DFT results

At the DFT-PBEsol level, the point defect v_In^× in iridium indium oxide (IrInO4) [P2/c] (supercell of 24 atoms) shows an electronic density of states near the Fermi level (within about 0.4 eV) of 0.633 states/eV per atom.